Calculated properties

At the DFT (r2SCAN) level, ScZrN2 (P4/mmm) shows an electric field gradient Vzz at Sc of 0.05 ×10²¹ V/m², an EFG asymmetry parameter η at the Sc site of 0.00, an absolute value of the nuclear quadrupole coupling constant of scandium of 0.241 MHz, a highest ν_NQR(Sc) of 0.052 MHz, an electric field gradient Vzz at Zr of -0.85 ×10²¹ V/m² and an EFG asymmetry parameter η at the Zr site of 0.00.
At the r²SCAN+rVV10 level, stannite Ag2CdSnS4 shows an electric field gradient Vzz at Ag of -3.74 ×10²¹ V/m², an EFG asymmetry parameter η at the Ag site of 0.00, an electric field gradient Vzz at Cd of 4.15 ×10²¹ V/m², an EFG asymmetry parameter η at the Cd site of 0.00, an electric field gradient Vzz at Sn of 0.40 ×10²¹ V/m² and an EFG asymmetry parameter η at the Sn site of 0.00.